Q: What does N12-SX give for GaAlAsSb [No. 160] ((0001) plane strained biaxially by -2%)?
A: The computed energy band gap is 0.34 eV.